Computed values

| Compound | Method | Remark | Result |
|---|---|---|---|
| CH₃N(CH₂)CH₃* → CH₃N(CH)CH₃* + H* on the Al-terminated Al₃Ti(110) surface | rev-vdW-DF2 | - | dTS(C-H), breaking bond 1.76 Å; rigid-slab imaginary frequency at the first-order saddle point, given as a positive number 847 cm⁻¹; net adsorbate charge at the transition state from Bader analysis -1.69 e; zero-point energy correction to the forward activation energy -0.20 eV |
| CH₃* → CH₂* + H* on Ru(10-11) | rev-vdW-DF2 | - | dTS(C-H), breaking bond 1.61 Å; rigid-slab imaginary frequency at the first-order saddle point, given as a positive number 865 cm⁻¹; net adsorbate charge at the transition state from Bader analysis -0.39 e; zero-point energy correction to the forward activation energy -0.12 eV |
| CH₂* + O* → CH* + OH* on Pt(111) | rev-vdW-DF2 | - | dTS(C-H), breaking bond 1.34 Å; H–O distance in the transition state, forming bond 1.30 Å; rigid-slab imaginary frequency at the first-order saddle point, given as a positive number 1549 cm⁻¹; net adsorbate charge at the transition state from Bader analysis -0.63 e; zero-point energy correction to the forward activation energy -0.15 eV |
| reaction Ti(CH3CH(CH3)O)2* → Ti(CH3CH(CH3)O)(CH3C(CH3)O)* + H* on Si-terminated C49-TiSi2(021) (axes a < c < b) | rev-vdW-DF2 | the barrier may be too low, as DFT didn't follow the whole path; the saddle is mainly another motion than the bond's breaking | dTS(C-H), breaking bond 2.31 Å; rigid-slab imaginary frequency at the first-order saddle point, given as a positive number 36 cm⁻¹; net adsorbate charge at the transition state from Bader analysis -0.38 e; zero-point energy correction to the forward activation energy -0.16 eV |